Calculated properties

formula  case  method  lowest Ta–hydroxide bond order (Wiberg)  WBI_max(Ta–OH)  Wiberg index of the tantalum–water bond
[Ta(OH)3(H2O)3]²⁺ in aqueous solution  singlet with a distorted octahedral ligand arrangement  ωB97M-V/SMD//B3LYP-D4 with no outer waters  1.05  1.17  0.38